With vdW-DF-C09, we obtain for Lu2Hf2O5Se2 [I4/mmm] a harmonic mean of the directional hole effective masses of 0.483 m_e.
With DFT-r2SCAN, we obtain for Cs3AgBr4 [Pm-3m] (remark: doubtful) a harmonic mean of the directional hole effective masses of 1.476 m_e.
Calculations on CaAgSb [F-43m] with DFT-HSE06 yield a calculated E_gap of 0.54 eV.
With PET-OMat-S (machine-learned potential), we obtain for In2GaAlP4 [I-4] an average volume per atom of 23.4 A^3/atom.
Calculations on CsLaSe2 [P-3m1] with MS0 yield an E_f of -1.92 eV atom⁻¹.
With DFT-PBEsol, we obtain for CdZn3S3Te [Cm] (remark: doubtful: the gap is so narrow that the bands may be inverted) a conduction-band effective mass of 0.12 m_e.
With PBEsol+DMFT, we obtain for Au3Mn2 [I4/mmm] (remark: not the ground state) a calculated E_gap of 0.00 eV.
Calculations on Si4C3Ge [Pmm2] (at 12 GPa) with DFT-PBEsol yield a near-Fermi-level density of states (DOS, window half-width ≈ 0.2 eV) of 0.099 states/eV per atom.
Calculations on Rb2Mg2PSb [P4mm] with GW (G0W0 from HSE06) yield a calculated min. direct gap of 2.378 eV.
Calculations on Ag6Al [C2/m] with SG4 yield a near-Fermi-level density of states (DOS, window half-width ≈ 0.2 eV) of 0.283 states/eV per atom.
With DFT-HSE06, we obtain for cesium hexachlorogermanate [Fm-3m] a calculated E_gap of 3.60 eV.
With optB88-vdW, we obtain for NiAgIn [F-43m] a lowest zone-centre optic mode frequency (negative when imaginary) of 131.8 cm-1.
Calculations on Mg2Zn4Se4STe [P1] with DFT-PBEsol yield a conduction-band effective mass of 0.13 m_e.
With AM05, we obtain for La3YO [Pm-3m] a near-Fermi-level density of states (DOS, window half-width ≈ 0.2 eV) of 0.837 states/eV per atom, a shear modulus (VRH average) of 32.99 GPa, an isotropic Young's modulus in the Voigt–Reuss–Hill (VRH) scheme of 82.65 GPa, an elastic stiffness c11 of 88.61 GPa, an elastic stiffness c12 of 39.26 GPa and an elastic stiffness c44 of 40.06 GPa.
With BEEF-vdW, we obtain for HfCo2B2 [I4/mmm] an E_f of -0.65 eV atom⁻¹.
With MACE-MPA-0 (machine-learned potential), we obtain for iridium oxide [P42/mnm] (applied [100]–[001] shear of +3.38%) a total energy per atom referenced to zero strain of 3.951 meV/atom and a tangential stress of 3.376 GPa.